DFT results

H interstitial near the m-HfO₂(001)/a-SiO₂ interface, distance to interface 1: 4.7 Å, in m-HfO₂, CN = 1 with O for charge +1, CN = 3 with Hf for charge -1 | TASK (remark: one site in one model; a metastable level in HSE06; the H stays a proton, with its electrons on the stack's own atoms; the same calculation in HSE06 missed its lab check) | defect level (+1/0) measured from the valence band edge of monoclinic HfO₂: 5.08 eV | defect level (0/-1) measured from the valence band edge of monoclinic HfO₂: 2.03 eV